Calculated properties

HSE06 gives a P dopant on a S site (site 2 of 3) in K3HWOS4 in Pmn21 (1 of 16 replaced) a substitution energy of 2.79 eV.
HSE06 gives a Cd dopant on a Mg site (10-fold site) in BaMg8Al4 in I4/mmm (1 of 32 replaced) a density of states within about 0.4 eV of the Fermi level of 0.328 states/eV per atom.
HSE06 gives a Ru dopant on a Bi site in SrBi2O6 in P-31m (12.5% Ru doping) a lattice constant a of 5.497 Å, a lattice constant c of 5.388 Å, a mean distance from the doped site to its 6 nearest neighbours of 1.943 Å and a change in volume per atom of -1.669 %.
GFN1-xTB (tight binding) predicts that a neutral H interstitial in Ge3C2 in Imm2 (30-atom simulation cell) has a density of states within about 0.4 eV of the Fermi level of 0.098 states/eV per atom.
HSE06 predicts that Cs2Rb2OBr2 in I4/mmm has a calculated widest gap near the Fermi level of 2.087 eV and a calculated gap between filled and empty levels of 2.087 eV.
r2SCAN gives a Ni dopant on an Au site in TiAu4 in C2/m (1 of 24 replaced) a density of states within about 0.4 eV of the Fermi level of 0.526 states/eV per atom.
r2SCAN predicts that Ta2Au in I4/mcm has a volume of 18.2 Å³ per atom.
HSE06 gives ordered Ga0.25Al0.75P0.5As0.5 in Amm2 a transverse speed of sound in a polycrystal of 3.741 km/s and an elastic Debye temperature of 443.6 K.
PBEsol+D3(BJ) gives K2Rb2CdP2 in R3m a hole mass (harmonic mean over directions) of 2.078 m_e, an energy of mixing from Rb4CdP2 and K4CdP2 in the R-3m structure of 6.364 meV/atom, a shear modulus (Hill average) of 8.98 GPa, a Young's modulus (Hill average) of 23.58 GPa, a highest zone-centre vibration of the computed cell of 361.4 cm⁻¹ and a Poisson's ratio (Hill average) of 0.314.
PBEsol+DMFT gives TiVW4N6 in Pm a largest lasting moment of a d shell in the paramagnet of 0.206 μB and a largest instantaneous moment of a d shell of 1.737 μB.
PBEsol predicts that Sr2MgGa2As4 in C2/m has a calculated band gap of 0.00 eV.
MS0 predicts that a neutral As vacancy (site 1 of 2) in Al7P5As2 in R3m (56-atom simulation cell) has a largest spin moment on one atom of 0.069 μB.
PET-OMat-S (machine-learned potential) gives epsilon-Fe5Al8 a formation energy of -0.25 eV per atom.
PBEsol gives Cu2HgSnSeTe3 in Cm a volume of 28.1 Å³ per atom.
r2SCAN+rVV10 gives a neutral S vacancy (site 1 of 2) in TlFeS2 in C2/m (32-atom simulation cell) a spin polarisation near the Fermi level of 69.21 %, a net spin moment of the cell of 26 μB and a largest spin moment on one atom of 3.211 μB.
PBEsol predicts that the (100) facet of BaSr4Ca8 in C2/m (d_slab = 6.3 Å) has a mean distance to the nearest neighbour of 3.698 Å, a distance between the film's outermost nuclei of 7.430 Å and a shortest distance between two atoms of 3.515 Å.
SOGGA11-X predicts that Sr2NH in R-3m has a calculated widest gap near the Fermi level of 4.489 eV and a calculated gap between filled and empty levels of 4.489 eV.
HISS predicts that the (010) facet of SrCuMnTe3 in P21/m (d_slab = 8.3 Å) has a net magnetic moment of 0.67 μB per atom.
r2SCAN+rVV10 gives a sheet of SnAt2 in P63mc (2-layer-thick film) a cleavage energy of 0.24 J/m².
PBEsol predicts that the (100) facet of CoNi4 in C2/m (d_slab = 3.5 Å) has a mean distance to the nearest neighbour of 2.361 Å, a distance between the film's outermost nuclei of 2.566 Å and a shortest distance between two atoms of 2.358 Å.
LDA gives a sheet of Mo3S3SeTe2 in Cm (2-layer-thick film) a calculated smallest direct gap of 0.711 eV.
HSE06 predicts that the (11-20) facet of Sr6Rh2Ag in P-31m (d_slab = 14.7 Å) has a density of states within about 0.2 eV of the Fermi level of 0.608 states/eV per atom.
r2SCAN predicts that NiCu5 in Amm2 has a calculated band gap of 0.00 eV.
rev-vdW-DF2 gives ordered Ta0.5Nb0.5MoSe4 in Cm a formation energy of -0.75 eV per atom.